1. (110) GaAs surface, thickness t = 8.1 Å: DFT-LDA (remark: doubtful: it includes the strain energy of another functional's geometry) surface energy γ 0.77 J/m²; vs expt.: surface energy 0.86 J/m² (zinc-blende, (110) face)